First-principles data

Compound  Space group  Case  Functional  Surface energy σ [J/m²]
BaMn(SO4)2  P321  (01-12) surface  r2SCAN+U  0.51